Crystal & Case & Functional & Remark & ¹⁷O quadrupole coupling C_Q (eQV_zz/h) [MHz] \\
\hline
amorphous InGaZnO4 & O atom (bonded to 1 In, 1 Ga and 3 Zn; 2.61 Å from the defect) at an O vacancy holding two H (charge 0; as two H on metals; the missing O was bonded to 1 Ga and 3 Zn; nearest metals Zn at 1.7 Å, Zn at 1.9 Å, Zn at 2.5 Å, Ga at 3.1 Å and In at 3.4 Å) & LAK on r2SCAN geometries & such values missed their lab check; a learned potential made the glass; the sign means little, as η is near 1 & -2.22 \\